{"compound": "Pd(111) on CaWO4(001) (scheelite structure)", "method": "r²SCAN+rVV10", "separation between the metal and substrate slabs [Å]": 2.27}
{"compound": "SrPd2(100)/BaO(100)", "method": "r²SCAN+rVV10 with HSE06 band edges", "remark": "this method failed a lab check: a barrier's change between two metals on one substrate", "barrier height ΦBn [eV]": 0.45, "barrier height ΦBp [eV]": 2.77}
{"compound": "HfTe3(10-1)/c-BN(110)", "method": "r²SCAN+rVV10 with HSE06 band edges", "remark": "this method failed a lab check: a barrier's change between two metals on one substrate", "barrier height ΦBn [eV]": 2.46, "barrier height ΦBp [eV]": 3.33}
{"compound": "Ba4Sb2O(101)/BaTe(100) junction", "method": "r²SCAN+rVV10 with HSE06 band edges", "band offset VBM(Ba4Sb2O) − VBM(BaTe) [eV]": 1.19, "band offset CBM(Ba4Sb2O) − CBM(BaTe) [eV]": 0.10}
{"compound": "Cu(111)/ThO2(111)", "method": "r²SCAN+rVV10", "separation between the metal and substrate slabs [Å]": 2.17}
{"compound": "Pm-3m YMg(100) on Ibam Na3AgO2(001)", "method": "r²SCAN+rVV10 with HSE06 band edges", "remark": "this method failed a lab check: a barrier's change between two metals on one substrate", "barrier height ΦBn [eV]": 0.12, "barrier height ΦBp [eV]": 2.18}
{"compound": "Ta3Ru electrode on a-ZrO2", "method": "r2SCAN", "remark": "a learned potential made the glass; this method failed a lab check: effective work function on HfO₂", "effective work function of the metal on the dielectric [eV]": 4.004}
{"compound": "amorphous SiO2/largely crystalline HfO2 with an oxide layer of 50% Ce and 50% Dy", "method": "r2SCAN", "remark": "a learned potential made the glass", "change in threshold voltage [V]": -0.493, "increase in stack thickness [Å]": 2.774, "energy difference ΔE per cation relative to the parent oxide crystal [eV]": 0.264}